Computed values

In3GaSe2S2 [P3m1], -3% (0001) biaxial strain | r2SCAN+rVV10 | lowest optical phonon at the zone centre (negative if imaginary) 19.55 cm⁻¹
MgHfSi2O7 [C2] | MACE-MPA-0 (machine-learned potential) | lowest optical phonon at the zone centre (negative if imaginary) -31.56 cm⁻¹
rocksalt AgBr [Fm-3m], -1% (111) biaxial strain | PW91 | lowest optical phonon at the zone centre (negative if imaginary) 72.25 cm⁻¹
ordered Hf0.75Zr0.25Se2 [P-4m2] | SevenNet-0 (machine-learned potential) | lowest optical phonon at the zone centre (negative if imaginary) 23.36 cm⁻¹
rocksalt BaS [Fm-3m], uniaxial [110] strain of -1% | PW91 | lowest optical phonon at the zone centre (negative if imaginary) 137.2 cm⁻¹
Mn3Ag2Al5 [P4/mmm] | MACE-MPA-0 (machine-learned potential) | lowest optical phonon at the zone centre (negative if imaginary) 41.66 cm⁻¹
CaB3C3 [R3m] | DFT (PBEsol) | lowest optical phonon at the zone centre (negative if imaginary) 85.69 cm⁻¹
ZrTaF6 [Fm-3m] | SevenNet-0 (machine-learned potential) | lowest optical phonon at the zone centre (negative if imaginary) -64.10 cm⁻¹
Ru | GFN1-xTB (tight binding) | lowest optical phonon at the zone centre (negative if imaginary) 158.2 cm⁻¹
Rb2Pd3Te4 [Fddd] | PET-MAD-S 1.6 (machine-learned potential) | lowest optical phonon at the zone centre (negative if imaginary) 16.08 cm⁻¹
PtTe2, sheet | PET-OMAD-S (machine-learned potential) | lowest optical phonon at the zone centre (negative if imaginary) 130.2 cm⁻¹
AgO [P4_2/mmc] | MACE-MPA-0 (machine-learned potential) | lowest optical phonon at the zone centre (negative if imaginary) 91.77 cm⁻¹
GaAl5P3As3 [Cm] | GFN1-xTB (tight binding) | lowest optical phonon at the zone centre (negative if imaginary) 49.85 cm⁻¹
cubic SrTiO3 [Pm-3m] | rev-vdW-DF2 (remark: doubtful) | lowest optical phonon at the zone centre (negative if imaginary) -139.3 cm⁻¹
TaFe2 [Fd-3m] | DFT (PBEsol) | lowest optical phonon at the zone centre (negative if imaginary) 133.6 cm⁻¹
omega-phase Ti | rev-vdW-DF2 | lowest optical phonon at the zone centre (negative if imaginary) 126.5 cm⁻¹
Na6TaNbO16 [C2] | SevenNet-l3i5 (machine-learned potential) | lowest optical phonon at the zone centre (negative if imaginary) -44.33 cm⁻¹
TiWAl [P-6m2] | PET-OMat-S (machine-learned potential) | lowest optical phonon at the zone centre (negative if imaginary) -127.2 cm⁻¹
trigonal Te, biaxially strained by +1.5% in the (0001) plane, cell otherwise fixed | PBEsol+D3 | lowest optical phonon at the zone centre (negative if imaginary) 84.66 cm⁻¹
ordered In0.5Ga0.5Te [I4/mcm], +3.6% (001) biaxial strain | DFT (PBEsol) | lowest optical phonon at the zone centre (negative if imaginary) -30.96 cm⁻¹
PdRuSi [Amm2] | PET-OMat-S (machine-learned potential) | lowest optical phonon at the zone centre (negative if imaginary) 45.69 cm⁻¹
CuPt-ordered GaP0.5As0.5 | GFN1-xTB (tight binding) | lowest optical phonon at the zone centre (negative if imaginary) 58.91 cm⁻¹
ordered Mg0.5Zn0.5Se [P3m1], -1.6% (0001) biaxial strain | PBEsol+D3(BJ) | lowest optical phonon at the zone centre (negative if imaginary) 51.04 cm⁻¹
Ba7CaSn8O24 [Pm-3m] | SevenNet-l3i5+D3(BJ) (machine-learned potential) | lowest optical phonon at the zone centre (negative if imaginary) -90.83 cm⁻¹
La2ZrTiO7 [Cmc21] | MACE-MPA-0 (machine-learned potential) | lowest optical phonon at the zone centre (negative if imaginary) 43.55 cm⁻¹
Zr4O7Te [Pmm2] | MACE-MPA-0 (machine-learned potential) (remark: doubtful: it relaxed to a cell whose proportions differ from the given one's by over 8%) | lowest optical phonon at the zone centre (negative if imaginary) -143.6 cm⁻¹
NiSi [Pmmn], uniaxial [010] strain of +2.4% | r2SCAN meta-GGA | lowest optical phonon at the zone centre (negative if imaginary) 177.5 cm⁻¹
L10 FePd [P4/mmm] | DFT (PBE) | lowest optical phonon at the zone centre (negative if imaginary) 163.4 cm⁻¹
SiO2 [P6_222], biaxially strained by +1.5% in the (0001) plane, cell otherwise fixed | DFT (PBEsol) | lowest optical phonon at the zone centre (negative if imaginary) 56.11 cm⁻¹
ordered In0.25Al0.75Sb [R3m] | DFT (PBE) | lowest optical phonon at the zone centre (negative if imaginary) 32.86 cm⁻¹
Si3Ge5 [P-43m] | DFT (PBE) | lowest optical phonon at the zone centre (negative if imaginary) 85.97 cm⁻¹
Sc2InAlN4 [P3m1] | PET-OMat-S (machine-learned potential) | lowest optical phonon at the zone centre (negative if imaginary) 84.66 cm⁻¹